Simulation summary

Q: What does G0W0 with the Bethe-Salpeter equation (from r2SCAN) give for K1 O2 Y1 in R-3m, no. 166?
A: The calculated optical band gap (G0W0-BSE) is 5.83 eV, the G0W0-BSE energy of the first direct exciton is 5.83 eV and the calculated electron–hole binding energy counted in the optical gap E_opt is 0.68 eV.

Task: estimate the G0W0 with the Wannier-Mott model (from r2SCAN) result for Ge2 K2 O3 in I213, no. 199 (remark: with the binding by the Wannier-Mott model).
Answer: calculated optical band gap (G0W0-BSE) 3.20 eV